Simulation summary

Ga substituting for Ni in amorphous Ni50Ta50, unweighted average over sites | PBEsol on r2SCAN geometries (remark: not checked against measurements; a learned potential made the glass; only 2 sites gave a value; sites were chosen for an easy hop of the host's atom) | impurity–vacancy binding energy with a neighboring V_Ni (positive values mean attraction): 0.00 eV | barrier to jump into a neighbouring Ni vacancy: 1.48 eV
Ga substituting for Ni in amorphous Ni50Zr50, unweighted average over sites | PBEsol on r2SCAN geometries (remark: not checked against measurements; a learned potential made the glass; only 2 sites gave a value; sites were chosen for an easy hop of the host's atom) | impurity–vacancy binding energy with a neighboring V_Ni (positive values mean attraction): 0.08 eV | barrier to jump into a neighbouring Ni vacancy: 0.42 eV